rhombohedral germanium monosulfide (R3m); AM05 (remark: without LO-TO splitting); top optical phonon: 173 cm-1
rhombohedral AlGa2ScS6 (R3); DFT (PBEsol) (remark: without LO-TO splitting); top optical phonon: 367 cm-1